Computed values

Calculations on Ga₃As₂Sb (space group I4̄m2) with PBE yield a formation energy of -0.3 eV atom⁻¹.
With LDA, we obtain for ordered Zr₀.₅Ti₀.₅SeS (space group P3̄m1) (2 + 2 superlattice) a formation energy of -1.5 eV atom⁻¹.
Calculations on IrGaRe₆ (space group P4/mmm) (1 + 1 superlattice) with PBEsol yield a formation energy of 0.1 eV atom⁻¹.
With PET-OMat-S (machine-learned potential), we obtain for GeSi₂ (space group I4₁/amd) a formation energy of 0.0 eV atom⁻¹.
With LDA, we obtain for a 2D sheet of TiSSe (remark: doubtful: it includes the strain energy of another functional's geometry) a formation energy of -1.2 eV atom⁻¹.
With PET-MAD-S 1.6 (machine-learned potential), we obtain for GaV₂P (space group P6₃/mmc) a formation energy of -0.4 eV atom⁻¹.
Calculations on ordered BTa₀.₅Nb₀.₅O₄ (space group I4̄m2) (1 + 1 superlattice) with SevenNet-0 (machine-learned potential) yield a formation energy of -2.6 eV atom⁻¹.
With PBE, we obtain for MgCdHg2Te4 (space group Pm) (1 + 1 superlattice) a formation energy of -0.4 eV atom⁻¹.
Calculations on ordered CsVI₁.₅Br₁.₅ (space group P6̄m2) (1 + 1 superlattice) with PBEsol yield a formation energy of -1.2 eV atom⁻¹.
With PBEsol, we obtain for AlY₂LaO₆ (space group R3) a formation energy of -3.4 eV atom⁻¹.
With PET-OMat-S+D3(BJ) (machine-learned potential), we obtain for chalcopyrite silver indium selenide a formation energy of -0.4 eV atom⁻¹. Experiment gives AgInSe2 (I-42d) a formation enthalpy of -241.8 kJ/mol.
With PBE, we obtain for Ni2GeSi (space group Pmm2) a formation energy of -0.3 eV atom⁻¹.